Calculated properties

A Hf atom (bonded to 1 H at 2.03 Å and 6 O at 2.05 to 2.19 Å; bonded to the added H; 3.5 Å into the amorphous HfO2 from the interface) at interstitial H (charge -1; 5.2 Å into the amorphous HfO2 from the interface) in a stack of a-HfO2/a-SiO2 stack was studied in HSE06 ΔSCF (remark: atoms' shifts narrowly missed their lab check; one small model of the interface; includes a wider rearrangement of the stack; the frozen core made Hf's shifts 21% too large in test molecules), where its core-level shift (CLS) of Hf 4f from its mean binding energy inside the pristine (defect-free) amorphous HfO2 equals -0.44 eV. The (S_O + Cu_i) complex in monoclinic HfO2 (charge -1, on the O site with 3 Hf at 2.04 to 2.14 Å, atom: Hf with 6 O at 2.13 to 2.36 Å, 1 S at 2.38 Å and 1 Cu at 2.65 Å, 2.2 Å from the defect) was studied in PBEsol ΔSCF on r²SCAN geometries (remark: such values missed their lab check, which had only other elements; the frozen core may make Hf's shifts 10 to 20% too large), where its binding-energy shift of the Hf 4f photoemission peak from its position in the defect-free material equals -1.24 eV.